## InGaZnO4 in a low-density amorphous state at 5.24 g/cm³, O atom (of a hydroxyl; neighbours Ga at 1.94 Å (which has 4 O), Zn at 2.11 Å (4 O), In at 2.24 Å (6 O); H at 0.974 Å; 0.97 Å from the defect) at interstitial H (charge +1; as a hydroxyl; nearest metals Ga at 2.3 Å, Zn at 2.6 Å, In at 2.6 Å, Zn at 3.1 Å and Zn at 3.4 Å), 1 eV broadening, energy scale calibrated to ZnO's measured peak
r2SCAN with a full core hole results
remark: such values missed their lab check; a learned potential made the glass
E_onset (O K-edge, σ = 0.25 Mb): 534.43 eV
centroid energy of the O K-edge absorption spectrum between 528 and 548 eV: 539.52 eV
O K-edge XAS peak position (1st of 2 peaks): 536.4 eV
E_peak (O K-edge XAS, 2nd of 2 peaks): 542.6 eV

## amorphous phase of In-Ga-Zn-O with 1:4:1 cation stoichiometry, O atom (neighbours Ga at 1.82 Å (which has 4 O), Ga at 1.85 Å (4 O)), defect-free, quenched sample 6, 1 eV broadening, energy scale calibrated to ZnO's measured peak
r2SCAN with half a core hole results
remark: such values missed their lab check; a learned potential made the glass
E_onset (O K-edge, σ = 0.25 Mb): 532.48 eV
centroid energy of the O K-edge absorption spectrum between 528 and 548 eV: 538.60 eV
O K-edge XAS peak position (1st of 2 peaks): 535.3 eV
E_peak (O K-edge XAS, 2nd of 2 peaks): 542.9 eV